First-principles data

Calculations on the (001) surface of BeSnP2 (I-42d) with DFT-r2SCAN yield a surface energy σ of 1.1 J/m². With DFT-r2SCAN, we obtain for Y₄Ge₅Si₂ (P2/m) a net magnetic moment μ of 0.0 μ_B/atom. Calculations on the (0001) BiScS₃ surface (R3c) with r²SCAN+rVV10 yield a surface energy σ of 0.7 J/m². With DFT-r2SCAN, we obtain for Pd₄Au (Immm) (remark: the magnetic order is undecided) a net magnetic moment μ of 0.3 μ_B/atom. Measurements on Pd2Si (P-62m) find a density of 9.59 g/cm³. Calculations on Pd2Si (P-62m) with DFT-r2SCAN yield a ρ_calc of 9.45 g/cm3, an energy relative to competing phases of -102 meV atom⁻¹, a cohesive energy Ec of 4.97 eV atom⁻¹ and a density of states at the Fermi energy of 0.19 per eV per atom. Calculations on Zr₆NiAl₂ (P6̄2m) with DFT-r2SCAN yield a V/N of 20 A^3/atom. With a hydrogen-like model (on r²SCAN+rVV10's band mass), we obtain for the lithium interstitial in Ag₂CuPTe₄ (I4̄) (remark: a hydrogen-like estimate) a donor level below the CBM of 0.02 eV and a deepest defect transition level, from the nearer of the VBM and CBM of 0.02 eV. With DFT-r2SCAN, we obtain for the (100) surface of LiSr3Pd (P-1) a surface energy σ of 0.4 J/m². Calculations on the (321) Cr₄Re surface (I4/m) with DFT-r2SCAN yield a surface energy σ of 3.0 J/m². Calculations on Li₂HgSiSe₄ (I4̄2m) with r²SCANh yield a net magnetic moment μ of 0.0 μ_B/atom. With DFT-r2SCAN, we obtain for LaPd₃Se₄ (Pm3̄n) a compression modulus of 92 GPa. Calculations on the (101̄0) InN surface with DFT-r2SCAN yield a surface energy σ of 1.4 J/m².